{"compound": "Li2SnI4", "space_group": "P1", "system": "P1 ordered phase, 38% dissimilar pairs", "method": "DFT (PBEsol)", "average volume per atom [Å^3/atom]": 32.6}
{"compound": "SnSSe", "system": "2D sheet", "method": "DFT (r2SCAN)", "remark": "doubtful", "electron affinity (EA) [eV]": 5.36}
{"compound": "GaAl4N5", "space_group": "I-4", "system": "+3% uniaxial strain along [110], other dimensions held", "method": "hybrid DFT (HSE06)", "computed energy band gap [eV]": 4.43}
{"compound": "Sr2CoZnO2S2", "space_group": "P3m1", "method": "DFT (PBEsol)", "reflectance R at λ = 589 nm [%]": 16.07, "n at 589 nm": 2.319, "imaginary refractive index (589 nm)": 0.190, "n at 193 nm": 2.205, "imaginary refractive index (193 nm)": 1.382}
{"compound": "CuSnZn2O4", "space_group": "Imm2", "system": "at 4 GPa", "method": "rev-vdW-DF2", "electronic DOS in a window of about ±0.2 eV centered on the Fermi energy [states/eV per atom]": 0.315}
{"compound": "CN", "space_group": "P-6m2", "method": "TPSS", "electronic DOS in a window of about ±0.2 eV centered on the Fermi energy [states/eV per atom]": 0.169, "average v_F [10⁵ m/s]": 12.24}
{"compound": "In4CuO7", "space_group": "C2/m", "method": "DFT (r2SCAN)", "computed energy band gap [eV]": 0.00}
{"compound": "InAl5SbAs5", "space_group": "P3m1", "system": "2 GPa", "method": "hybrid DFT (HSE06)", "average volume per atom [Å^3/atom]": 24.1}
{"compound": "Ca4CuO5", "space_group": "I4/m", "method": "DFT (PBEsol)", "electronic DOS in a window of about ±0.2 eV centered on the Fermi energy [states/eV per atom]": 0.333, "degree of spin polarisation around E_F [%]": -96.04, "largest local magnetic moment (spin contribution) [μ_B]": 0.544}
{"compound": "Cd2GeSiP4", "space_group": "I-4", "method": "SevenNet-l3i5 (machine-learned potential)", "remark": "without LO-TO splitting", "highest phonon wavenumber at q = 0 (without LO–TO splitting) [cm-1]": 423}
{"compound": "ScV2B6", "space_group": "P6/mmm", "system": "P6/mmm order with 42% unlike pairs", "method": "OFR2", "electronic DOS in a window of about ±0.4 eV centered on the Fermi energy [states/eV per atom]": 0.307, "ΔE relative to the P6/mmm ordered structure (50% unlike pairs) [meV per atom]": -16.64}
{"compound": "CrCo5", "space_group": "P-62m", "method": "DFT (r2SCAN)", "remark": "doubtful", "average volume per atom [Å^3/atom]": 11.0}
{"compound": "Be2Hg2ZnTe5", "space_group": "I-4m2", "method": "DFT (PBEsol)", "electron effective mass m* [m₀]": 0.08}
{"compound": "Co2CuIn2", "space_group": "I4/mmm", "method": "PBEsol+DMFT", "computed energy band gap [eV]": 0.00}
{"compound": "HfWSiGe", "space_group": "P21/m", "method": "DFT (r2SCAN)", "crystal density [g/cc]": 11.90, "mean nearest-neighbour distance [Å]": 2.578, "unit cell dimension a [Å]": 4.973, "b [Å]": 4.150, "unit-cell edge length c [Å]": 6.604, "β (conventional cell) [deg]": 108.5}
{"compound": "Cs4RbKBi2", "space_group": "P-62m", "method": "hybrid DFT (HSE06)", "heat of formation [eV/atom]": -0.42}